Computed values

- loss of one H atom from adsorbed CH2CHCHCH2 to the Rh(111) surface, leaving CH2CHCHCH* and H*: optB88-vdW//rev-vdW-DF2 (remark: the same calculation in rev-vdW-DF2 missed its lab check) forward activation barrier from the adsorbed reactant 0.60 eV, E_a,app (from the gas-phase reactant) -1.63 eV